First-principles data

Sc2SeTe (R3m) / DFT (r2SCAN) / resistivity from phonons at 300 K (in the basal plane) 70.51 μΩ cm / resistivity from phonons at 300 K (along c) 116.5 μΩ cm / electron-phonon coupling constant λ 0.412 / electrons' mean free path at 300 K 3.360 nm
tetragonal Ta3V (No. 123) / DFT-PBEsol / resistivity from phonons at 300 K (in the basal plane) 17.67 μΩ cm / resistivity from phonons at 300 K (along c) 17.55 μΩ cm / electron-phonon coupling constant λ 1.102 / electrons' mean free path at 300 K 2.610 nm
TaWNb2C4 (P3m1) / DFT (r2SCAN) / resistivity from phonons at 300 K (in the basal plane) 50.21 μΩ cm / resistivity from phonons at 300 K (along c) 237.2 μΩ cm / electron-phonon coupling constant λ 1.270 / electrons' mean free path at 300 K 1.551 nm
hcp In (P63/mmc) / DFT-PBEsol / resistivity from phonons at 300 K (in the basal plane) 12.24 μΩ cm / resistivity from phonons at 300 K (along c) 9.271 μΩ cm / electron-phonon coupling constant λ 1.161 / electrons' mean free path at 300 K 6.889 nm [expt.: In (I4/mmm): resistivity 8.33 μΩ cm (in the basal plane, 298 K); In (phase not stated): electron–phonon coupling constant 0.805 (crystalline); In (tetragonal, I4/mmm): resistivity 8 μΩ cm (single crystal, along c, 298 K)]
CuTiSn (P63mc) / DFT-PBEsol / resistivity from phonons at 300 K (in the basal plane) 104.0 μΩ cm / resistivity from phonons at 300 K (along c) 21.42 μΩ cm / electron-phonon coupling constant λ 0.257 / electrons' mean free path at 300 K 5.704 nm
tetragonal In2Pd (No. 123) / DFT (r2SCAN) / resistivity from phonons at 300 K (in the basal plane) 12.50 μΩ cm / resistivity from phonons at 300 K (along c) 8.790 μΩ cm / electron-phonon coupling constant λ 0.436 / electrons' mean free path at 300 K 10.39 nm
Sc2SeP (R-3m) / DFT (r2SCAN) / resistivity from phonons at 300 K (in the basal plane) 15.30 μΩ cm / resistivity from phonons at 300 K (along c) 26.91 μΩ cm / electron-phonon coupling constant λ 0.262 / electrons' mean free path at 300 K 9.081 nm
rhombohedral Zr2AsP (No. 160) / DFT-PBEsol (remark: doubtful) / resistivity from phonons at 300 K (in the basal plane) 28.53 μΩ cm / resistivity from phonons at 300 K (along c) 74.67 μΩ cm / electron-phonon coupling constant λ 0.086 / electrons' mean free path at 300 K 18.02 nm
PtPdNi2Si2 (P4mm) / DFT (r2SCAN) / resistivity from phonons at 300 K (in the basal plane) 10.14 μΩ cm / resistivity from phonons at 300 K (along c) 12.86 μΩ cm / electron-phonon coupling constant λ 0.125 / electrons' mean free path at 300 K 26.15 nm
Ti2AlO (P63/mmc) / DFT (r2SCAN) / resistivity from phonons at 300 K (in the basal plane) 49.60 μΩ cm / resistivity from phonons at 300 K (along c) 84.11 μΩ cm / electron-phonon coupling constant λ 0.476 / electrons' mean free path at 300 K 3.445 nm
HfTiAsP (P63mc) / DFT (r2SCAN) / resistivity from phonons at 300 K (in the basal plane) 27.00 μΩ cm / resistivity from phonons at 300 K (along c) 41.92 μΩ cm / electron-phonon coupling constant λ 0.169 / electrons' mean free path at 300 K 9.946 nm
tetragonal La2Y2O (No. 123) / DFT-PBEsol / resistivity from phonons at 300 K (in the basal plane) 66.56 μΩ cm / resistivity from phonons at 300 K (along c) 104.0 μΩ cm / electron-phonon coupling constant λ 1.099 / electrons' mean free path at 300 K 1.724 nm